First-principles data

Zr(CO3)(OH)2 (P21)
functional: HSE06
theoretical bandgap: 5.65 eV